Computed values

At the DFT-HSE06 level, the (110) Rh$_3$CoGa$_4$ surface in P4/mmm (10.5 Å slab) shows an average DOS within approximately ±0.2 eV of the Fermi level of 0.279 states/eV per atom, a spin polarization around the Fermi energy of 9.56 % and a max. atomic spin moment m$_s$ of 1.708 μB.
According to r2SCAN+SOC, Zr6ZnSb2 in P-62m has an average DOS within approximately ±0.2 eV of the Fermi level of 0.543 states/eV per atom.
At the r2SCAN+SOC level, RuRh$_2$Pd in R$\bar{3}$m shows an average DOS within approximately ±0.2 eV of the Fermi level of 0.984 states/eV per atom and a Fermi velocity averaged over the Fermi surface of 5.121 10⁵ m/s.
According to r2SCAN+D3(BJ)-ATM, PdAu2Sn4 in C2/m has an average DOS within approximately ±0.2 eV of the Fermi level of 0.325 states/eV per atom.
According to DFT-r2SCAN, ScAgGe in P$\bar{6}$m2 has an average DOS within approximately ±0.2 eV of the Fermi level of 0.245 states/eV per atom.
According to DFT-HSE06, the (010) CaZn$_2$AlSi surface in Imm2 (12.3 Å slab) (remark: doubtful) has an average DOS within approximately ±0.2 eV of the Fermi level of 0.239 states/eV per atom.
At the DFT-PBEsol level, a (010) thin film of FeCo$_5$ (~10 Å thick, outermost Co replaced by Ni) shows an average DOS within approximately ±0.2 eV of the Fermi level of 1.006 states/eV per atom, a spin polarization around the Fermi energy of -62.25 % and a max. atomic spin moment m$_s$ of 2.644 μB.
According to r2SCAN+rVV10, the (100) surface of ZrCoSi in Pnma (12.8 Å film) has an average DOS within approximately ±0.2 eV of the Fermi level of 0.680 states/eV per atom.
At the r2SCAN+SOC level, the (11-20) surface of SrYZn2Ga2 in P-3m1 (4.4 Å film) (remark: doubtful) shows an average DOS within approximately ±0.2 eV of the Fermi level of 0.621 states/eV per atom.
At the TM level, the (11$\bar{2}$0) PtBi$_2$Se surface in R$\bar{3}$m (5.9 Å slab) shows an average DOS within approximately ±0.2 eV of the Fermi level of 0.533 states/eV per atom.
According to BLYP, the (110) RuIr$_2$Co surface in P4/mmm (7.5 Å slab) has an average DOS within approximately ±0.2 eV of the Fermi level of 1.292 states/eV per atom, a spin polarization around the Fermi energy of -15.07 % and a max. atomic spin moment m$_s$ of 1.392 μB.
According to DFT-r2SCAN, a (001) thin film of Ag$_4$Cu (around 9 Å thick, {111} surface in the parent cubic setting, substitutional Au on the outermost Ag sites) has an average DOS within approximately ±0.2 eV of the Fermi level of 0.277 states/eV per atom.
According to DFT-HSE06, the (110) La$_4$GeP$_2$ surface in Cmcm (8.1 Å slab) has an average DOS within approximately ±0.2 eV of the Fermi level of 0.647 states/eV per atom.
According to HISS, the (11$\bar{2}$0) SrCu$_3$ surface in P6$_3$/mmc (10.4 Å slab) (remark: doubtful) has an average DOS within approximately ±0.2 eV of the Fermi level of 0.443 states/eV per atom.
According to DFT-r2SCAN, the (100) Rh$_2$CoSe$_6$ surface in C2/m (9.1 Å slab) has an average DOS within approximately ±0.2 eV of the Fermi level of 0.637 states/eV per atom.
According to N12, the (100) surface of ScHfCu in P4/nmm (6.3 Å film) has an average DOS within approximately ±0.2 eV of the Fermi level of 1.427 states/eV per atom.
According to DFT-HSE06, the (001) Pd$_5$AuAl$_6$ surface in P2/m (13.0 Å slab) has an average DOS within approximately ±0.2 eV of the Fermi level of 0.261 states/eV per atom.
According to v2-sregTM, Cr2Rh3Zn in P4/mmm has an average DOS within approximately ±0.2 eV of the Fermi level of 0.766 states/eV per atom, a spin polarization around the Fermi energy of 74.18 % and a max. atomic spin moment m$_s$ of 2.371 μB.
At the MGGAC level, the (10$\bar{1}$0) In$_3$Sb$_2$ surface in P$\bar{3}$m1 (12.7 Å slab) (remark: doubtful) shows an average DOS within approximately ±0.2 eV of the Fermi level of 0.259 states/eV per atom.
At the HSE12s level, the (010) surface of PtAl3 in Pnma (11.5 Å film) shows an average DOS within approximately ±0.2 eV of the Fermi level of 0.230 states/eV per atom.
According to DFT-r2SCAN, the (11-20) surface of Mg8LaSb6 in R-3 (8.1 Å film) has an average DOS within approximately ±0.2 eV of the Fermi level of 0.307 states/eV per atom.
At the DFT-PBEsol level, the (110) Li$_2$CdTl surface in F$\bar{4}$3m (7.1 Å slab) shows an average DOS within approximately ±0.2 eV of the Fermi level of 0.394 states/eV per atom.
At the DFT-HSE06 level, GdCuGa$_3$ in I4mm shows an average DOS within approximately ±0.2 eV of the Fermi level of 0.198 states/eV per atom, a spin polarization around the Fermi energy of -13.52 % and a max. atomic spin moment m$_s$ of 7.135 μB.
At the DFT (LDA) level, MnIr$_5$ in Cmmm shows an average DOS within approximately ±0.2 eV of the Fermi level of 0.873 states/eV per atom, a spin polarization around the Fermi energy of 19.46 % and a max. atomic spin moment m$_s$ of 2.047 μB.